Simulation summary

Crystal  Symmetry  System  Theory  Work function [eV]
tetragonal Pd3Ta2  #139  (1 1 0) face, 7.9 Å film  DFT-PBEsol  4.50